clean (111) surface of Cu₂O, surface Cu atom (bonded to 2 O, and to Si of the adsorbate; 0.3 Å below the adsorbate-free surface's top heavy atom) beside reacted Si2H6 (split into SiH3 (on Cu and O) and SiH3 (on Cu)), coverage 0.81 per nm² by PBEsol ΔSCF on r2SCAN+rVV10 geometries (remark: its lab check passed, but had no case like this; another termination may be more stable; the surface is metastable, as it has a lower form; includes a rearrangement of the slab; other products may be lower; less sure for a transition metal in a compound) => copper 2p3/2 core-electron binding energy shift (ΔCEBE) from the same level in the substrate 0.38 eV